First-principles data

Task: estimate the DFT-PBEsol result for tetragonal Ni2Co2RuSi10 [I4/mmm].
Answer: E_form -0.51 eV per atom

Q: What does r2SCAN+SOC give for Ta2Ti2Cu3 [P3m1]?
A: The E_form is -0.03 eV per atom.

Task: estimate the DFT-PBEsol result for Ca3InO [Pm-3m].
Answer: E_form -1.47 eV per atom

Q: What does DFT (r2SCAN) give for orthorhombic Ni2Cu2PtNb [Imm2]?
A: The E_form is -0.27 eV per atom.